With MACE-MPA-0 (machine-learned potential), we obtain for the point defect Re_{Sr} in tetragonal perovskite strontium hafnate (1 in every 6 substituted) a ΔE_sub of 10.21 eV. With DFT (r2SCAN), we obtain for SrCaSn2Te4 (P2/m, No. 10) a cell length a of 7.932 angstrom, a cell parameter along the b axis of 4.577 angstrom and a unit-cell edge length c of 7.989 angstrom. Calculations on Sc15TaPt4Pd8Zn4 (R3m) with DFT (r2SCAN) yield a DOS near EF (about ±0.4 eV) of 0.681 states/eV per atom. With r²SCAN+SOC, we obtain for the (010) surface of In2Au2Sn (P21/m) (7.1 Å film) a work function Φ of 4.44 eV. With DFT (PBEsol), we obtain for Ca5Bi2O2 (P4/mmm) (remark: doubtful) a static relative permittivity of 24.8. With SOGGA, we obtain for Co4P4TeSe3 (Pc, No. 7) a volume of 14.6 Å3/atom. Calculations on the (100) facet of Nb3Ru4Cu (I4/mmm, No. 139) (d_slab = 11.0 Å) with hybrid DFT (HSE06) (remark: doubtful: it includes the strain energy of another functional's geometry) yield an E_surf of 2.69 J/m2. With r²SCAN+rVV10, we obtain for the point defect F_{O} (next to 2 Hf and 1 Mn) in HfMnO4 (P2/c, No. 13) (1 in every 16 substituted) (remark: not the ground state) a total spin moment per cell of 13 μ_B and a highest spin magnetic moment among all atomic sites of 3.362 μ_B. With DFT (PBEsol), we obtain for the neutral point defect O_{i} in RbAgSiF6 (P312, No. 149) (supercell size: 27 atoms, reference: pure elements) a formation energy E_f of 1.46 eV. With DFT (PBEsol), we obtain for the point defect N_{O} (site 1 of 3) in Y3O4Cl (Cmcm, No. 63) (1 in every 16 substituted) a ΔE_sub of 5.79 eV. Calculations on the (010) surface of Mg2GaGe (P21/m) (4.0 Å film) with DFT (r2SCAN) yield an electron affinity χ of 3.87 eV. Calculations on the (010) surface of WGeAs (C2/m) (9.8 Å film) with DFT (r2SCAN) yield a work function Φ of 4.91 eV.